First-principles data

- amorphous HfO2 with 6.7 F per nm², surface Hf atom (bonded to 4 O and 2 F, and to N of the adsorbate; 3.3 Å below the adsorbate-free surface's top heavy atom) beside intact adsorbed N2H4, coverage 0.84 per nm²: PBEsol ΔSCF on r²SCAN+rVV10 geometries (remark: its lab check passed, but had no case like this; one small patch, and a learned potential made the glass; the surface is metastable, as it has a lower form; a bond of the surface opens; less sure for a transition metal in a compound) Hf 4f7/2 CLS relative to the substrate component 0.68 eV